[r2SCAN] TmAu [Cmcm]: ε1 at 633 nm = -9.8, optical dielectric constant (imaginary part, 633 nm) = 16